Within derived from r²SCAN and from the RPA on the volume (on PBEsol's orbitals), CsCl-type RbI (Pm-3m, no. 221) is found to have a shrinkage by the RPA of 3.7 %.